DFT results

Crystal  Space group  System  Functional  Result
Li<sub>2</sub>ZnSiS<sub>4</sub>  Pmn2<sub>1</sub>, No. 31  -  HSE06  calculated smallest direct gap 4.09 eV
Sr<sub>7</sub>ClF<sub>13</sub>  P3, No. 143  -  HSE06  calculated smallest direct gap 7.75 eV
LiBa2CuH6  P4/mmm  -  HSE06  calculated smallest direct gap 1.91 eV; density 4.69 g/cm³; energy relative to the most stable decomposition products 21 meV atom⁻¹
TlSbS<sub>4</sub>  P4/nbm, No. 125  -  HSE06  calculated smallest direct gap 1.17 eV
Ag<sub>3</sub>GaTe<sub>2</sub>I<sub>2</sub>  P-4m2, No. 115  -  HSE06  calculated smallest direct gap 1.01 eV
HgZnI4  C2/c  -  HSE06  calculated smallest direct gap 2.54 eV; calculated energy gap including spin-orbit interaction 2.21 eV
ordered Mg<sub>2.5</sub>Zn<sub>1.5</sub>Ta<sub>2</sub>O<sub>9</sub>  P3, No. 143  spin-paired calculation  r²SCAN+rVV10  calculated smallest direct gap 4.57 eV
NaMgF<sub>3</sub> (sodium magnesium fluoride)  I4/mcm, No. 140  -  HSE06  calculated smallest direct gap 8.86 eV